HgSO4 in Pmn21
functional: r2SCAN
C11: 165 GPa
C12: 60.8 GPa
C13: 69.3 GPa
C22: 85.9 GPa
C23: 41.8 GPa
C33: 93.4 GPa

BiMg2ZrO6 in R3
functional: r2SCAN and HSE06
C15: -3.1 GPa

CsTi₃O₁₉P₅ in Cm, #8
functional: r2SCAN
C11: 135 GPa
C12: 61.5 GPa
C13: 62.4 GPa
C22: 176 GPa
C23: 56.9 GPa
C33: 220 GPa

Zn2SnSiAs4 in I-4
functional: r2SCAN
C16: -0.8 GPa

LaMg2NbN4 in Pmn21
functional: r2SCAN
C44: 41.8 GPa
C55: 62.2 GPa
C66: 53.2 GPa

Ba2NbO(PO4)2F in P21
functional: r2SCAN
C44: 48.7 GPa
C55: 15.3 GPa
C66: 21.8 GPa
C15: 1.2 GPa
C25: 3.1 GPa
C35: 2.2 GPa

Ca₃GeSe₄ in Pmm2, #25
functional: r2SCAN+rVV10 and r2SCAN
C11: 102 GPa
C12: 17.4 GPa
C13: 41.9 GPa
C22: 125 GPa
C23: 15.1 GPa
C33: 91.5 GPa

MgSb₂F₁₂ in C2, #5
functional: r2SCAN+rVV10 and r2SCAN
C44: 11.0 GPa
C55: 18.4 GPa
C66: 23.1 GPa
C15: 2.4 GPa
C25: -2.7 GPa
C35: 0.9 GPa

GaInSr₂O₅ in Cmc2₁, #36
functional: r2SCAN
C44: 58.1 GPa
C55: 54.3 GPa
C66: 68.8 GPa

PdGeS in Pca2₁, #29
functional: r2SCAN
C11: 234 GPa
C12: 65.0 GPa
C13: 61.0 GPa
C22: 233 GPa
C23: 54.3 GPa
C33: 241 GPa

Cs₂S₅ in P2₁2₁2₁, #19
functional: r2SCAN+rVV10 and r2SCAN
C44: 4.0 GPa
C55: 4.7 GPa
C66: 7.2 GPa

Cd₂GeSiP₄ in I-4, #82
functional: r2SCAN
C16: 0.6 GPa